delta-AuSn (P63/mmc) by PET-OMAD-S (machine-learned potential) => ΔHf -0.2 eV per atom; vs lab value: formation enthalpy -30.5 kJ/mol (hexagonal, 298 K)
Au2InSn (P-3m1), superlattice with 2/2 periodicity by r2SCAN => ΔHf -0.2 eV per atom
ordered Hf0.5Zr0.5SeTe (P3m1), superlattice with 1/1 periodicity by LDA (remark: doubtful: it includes the strain energy of another functional's geometry) => ΔHf -1.1 eV per atom
Hf3Zr3MnInBi (P-6), superlattice with 1/1 periodicity by MACE-MPA-0 (machine-learned potential) (remark: doubtful: it relaxed to a cell whose proportions differ from the given one's by over 8%) => ΔHf -0.2 eV per atom
Hf4Co2NiPd (Pmm2), superlattice with 1/1 periodicity by LAK (remark: doubtful: it includes the strain energy of another functional's geometry) => ΔHf -0.3 eV per atom
AlGaTeSSe (Cc), superlattice with 1/1 periodicity by PET-OMAD-S (machine-learned potential) => ΔHf -0.6 eV per atom
Ti4GaCuZn6 (P2/c), superlattice with 2/2 periodicity by HSE06 => ΔHf -0.3 eV per atom
Ru2CoNi2Al3 (R3m) by MACE-MPA-0 (machine-learned potential) => ΔHf -0.4 eV per atom
TaAlSi (Pmn21), superlattice with 2/2 periodicity by PBEsol => ΔHf -0.3 eV per atom
SrMgPH (P-6m2) by r2SCAN (remark: doubtful: the cell's symmetry or starting geometry may have kept it from a lower structure) => ΔHf -0.9 eV per atom
V2MnAl (P42/mmc) by PET-OMat-S (machine-learned potential) => ΔHf -0.2 eV per atom
Ca2HfTiSb4 (P2/m), 1 + 1 superlattice by r2SCAN => ΔHf -0.8 eV per atom
SnPtSSe3 (Cm) by rev-vdW-DF2 => ΔHf -0.4 eV per atom
BaSrNi6 (R-3m), 1 + 1 superlattice by PBEsol => ΔHf 0.0 eV per atom
YSn (Cmcm) by MACE-MPA-0 (machine-learned potential) => ΔHf -0.8 eV per atom
TaSi2 (Pnma) by r2SCAN => ΔHf -0.4 eV per atom; vs lab value: TaSi2 (P6222): formation enthalpy -116 kJ/mol, or -0.401 eV/atom (298.15 K)
ordered RbSr0.5Ca0.5As (P-4m2) by r2SCAN => ΔHf -1.0 eV per atom
AgAuAl2 (P-1), 2 + 2 superlattice by r2SCAN => ΔHf -0.2 eV per atom
MnPtNi6 (P4/mmm), superlattice with 1/1 periodicity by PBEsol => ΔHf -0.1 eV per atom
Ti2Tc2NiPdAl2 (P-4m2), superlattice with 1/1 periodicity by mBEEF (remark: doubtful: it includes the strain energy of another functional's geometry) => ΔHf -0.7 eV per atom
In2Ga2PN2Sb (P-4), superlattice with 2/2 periodicity by PBEsol => ΔHf 0.0 eV per atom
BaSrCa4SeTe5 (C2/m), superlattice with 2/2 periodicity by PBEsol => ΔHf -1.7 eV per atom
LiBaCaCuO4 (Pmm2), superlattice with 2/2 periodicity by HSE06 => ΔHf -1.9 eV per atom
HfRuSi (P-6m2) by AM05 => ΔHf -0.7 eV per atom